Simulation summary

Task: estimate the HSE06 hybrid DFT result for a selenium atom occupying an oxygen lattice site (next to 4 Ta) in Mg3Ta6O11 [P-3m1] (substituted fraction x = 1/22) (remark: doubtful: it includes the strain energy of another functional's geometry).
Answer: substitution energy 6.46 eV

Q: What does DFT (PBEsol) give for a fluorine atom occupying an oxygen lattice site (3-fold site) in Ni5O8 [R-3m] (substituted fraction x = 1/16) (remark: doubtful)?
A: The substitution energy is -0.73 eV.

Task: estimate the r2SCAN meta-GGA result for a sulfur atom occupying a selenium lattice site in MgSeO4 [I-4] (substituted fraction x = 1/8).
Answer: substitution energy -3.43 eV

Task: estimate the DFT (PBEsol) result for a sulfur atom occupying a selenium lattice site in Nb3MnSe6 [P6_322] (substituted fraction x = 1/24).
Answer: substitution energy -0.51 eV

Q: What does r2SCAN meta-GGA give for B substituting for Si in stannite Cu2ZnSiTe4 [I-42m] (1 in 4)?
A: The substitution energy is 1.08 eV.

Task: estimate the HSE06 hybrid DFT result for a tin atom occupying a silicon lattice site in Hf5Si3 [P6_3/mcm] (substituted fraction x = 1/18) (remark: doubtful: it includes the strain energy of another functional's geometry).
Answer: substitution energy 1.30 eV

Task: estimate the PET-OMAD-S (machine-learned potential) result for Se substituting for P in HfZrAsP [P63mc] (1 in 8).
Answer: substitution energy 0.75 eV

Task: estimate the PET-OMat-S+D3(BJ) (machine-learned potential) result for Cs substituting for Rb (7-fold site) in Rb2LiAsO4 [P21] (1 in 8).
Answer: substitution energy 0.07 eV

Task: estimate the r²SCAN+rVV10+SOC result for a silicon atom occupying an indium lattice site (site 2 of 4) in In4GaAlSb6 [C2] (substituted fraction x = 1/12) (remark: doubtful: it includes the strain energy of another functional's geometry).
Answer: substitution energy 1.08 eV

Task: estimate the HSE06 hybrid DFT result for a hafnium atom occupying a tantalum lattice site in TaIrCoAl [P4mm] (substituted fraction x = 1/8).
Answer: substitution energy -0.21 eV

Task: estimate the DFT (PBEsol) result for a tungsten atom occupying a tantalum lattice site in AlB2-type TaB2 (substituted fraction x = 1/8).
Answer: substitution energy 1.73 eV

Task: estimate the DFT (PBEsol) result for a bismuth atom occupying a tin lattice site in BaAu2SnS4 [C222_1] (substituted fraction x = 1/4).
Answer: substitution energy 1.13 eV

Q: What does vdW-DF3-opt2 give for a tantalum atom occupying a copper lattice site in stannite Cu2ZnGeSe4 (substituted fraction x = 1/8) (remark: doubtful: it includes the strain energy of another functional's geometry)?
A: The substitution energy is 1.33 eV.

Q: What does r2SCAN meta-GGA give for a manganese atom occupying a copper lattice site in LaNi3Cu2 [P6/mmm] (substituted fraction x = 1/12)?
A: The substitution energy is 0.07 eV.

Q: What does DFT (PBEsol) give for an antimony atom occupying a silver lattice site in RhAgF6 [R-3] (substituted fraction x = 1/4)?
A: The substitution energy is -3.93 eV.

Task: estimate the r2SCAN meta-GGA result for a bismuth atom occupying a selenium lattice site in wurtzite MgSe (substituted fraction x = 1/36).
Answer: substitution energy 4.16 eV

Q: What does r2SCAN meta-GGA give for a phosphorus atom occupying a silicon lattice site (site 2 of 2) in ZrNb2Si2C5 [P3m1] (substituted fraction x = 1/8)?
A: The substitution energy is 1.20 eV.

Task: estimate the DFT (PBEsol) result for a tellurium atom occupying a selenium lattice site in rock-salt CdSe (substituted fraction x = 1/27).
Answer: substitution energy 0.59 eV

Task: estimate the PET-OMAD-S (machine-learned potential) result for a strontium atom occupying a calcium lattice site in Ca2RuZn3 [R-3m] (substituted fraction x = 1/8).
Answer: substitution energy 0.56 eV

Task: estimate the OFR2 result for a cadmium atom occupying a niobium lattice site (site 1 of 3) in BaNb7O9 [P4/mmm] (substituted fraction x = 1/14) (remark: doubtful: it includes the strain energy of another functional's geometry).
Answer: substitution energy 2.85 eV

Q: What does BEEF-vdW give for Al substituting for As in Pd5CuAs [P4/mmm] (1 in 4) (remark: doubtful: it includes the strain energy of another functional's geometry)?
A: The substitution energy is -0.62 eV.

Task: estimate the DFT (PBEsol) result for O substituting for N (next to 2 Al, 3 In and 1 Sc) in Sc2In3AlN6 [P2/m] (1 in 12).
Answer: substitution energy -2.09 eV

Q: What does rev-vdW-DF2 give for an antimony atom occupying a sulfur lattice site (site 1 of 4) in Hf2ZrNbS8 [P-3m1] (substituted fraction x = 1/24) (remark: doubtful: it includes the strain energy of another functional's geometry)?
A: The substitution energy is 3.38 eV.

Task: estimate the DFT (PBEsol) result for a phosphorus atom occupying an oxygen lattice site (site 5 of 5) in H2CuSeO5 [P-1] (substituted fraction x = 1/20).
Answer: substitution energy 3.41 eV

Task: estimate the r²SCAN+D3(BJ) result for a hafnium atom occupying a calcium lattice site (10-fold site) in Ca3SiO [Imma] (substituted fraction x = 1/18) (remark: doubtful: it includes the strain energy of another functional's geometry).
Answer: substitution energy 2.20 eV

Task: estimate the PET-OMat-S (machine-learned potential) result for a cobalt atom occupying a palladium lattice site in δ-Pd2Al3 (substituted fraction x = 1/18).
Answer: substitution energy 0.81 eV

Task: estimate the r2SCAN meta-GGA result for a titanium atom occupying a vanadium lattice site in VCrB2 [Amm2] (substituted fraction x = 1/7).
Answer: substitution energy -0.17 eV

Task: estimate the PET-OMAD-S (machine-learned potential) result for Cl substituting for B (site 2 of 3) in YB4 [P4/mbm] (1 in 32).
Answer: substitution energy 4.81 eV

Task: estimate the DFT-LDA result for a vanadium atom occupying a chromium lattice site in Sc2CrC2 [C2/m] (substituted fraction x = 1/6) (remark: doubtful: it includes the strain energy of another functional's geometry).
Answer: substitution energy -0.14 eV

Task: estimate the HSE06 hybrid DFT result for a zirconium atom occupying an yttrium lattice site in Ba2YPdO6 [Fm-3m] (substituted fraction x = 1/4) (remark: doubtful: the cells may be in different spin or electronic states, so their differences needn't come from the stated change).
Answer: substitution energy -3.18 eV

Task: estimate the DFT (PBEsol) result for Ag substituting for W in Ba2WO5 [Pnma] (1 in 4).
Answer: substitution energy 12.15 eV

Q: What does r2SCAN meta-GGA give for a tin atom occupying an iron lattice site in Rh2O3(II)-type Fe2O3 [Pbcn] (substituted fraction x = 1/16) (remark: doubtful: two programs disagree under PBEsol)?
A: The substitution energy is 0.16 eV.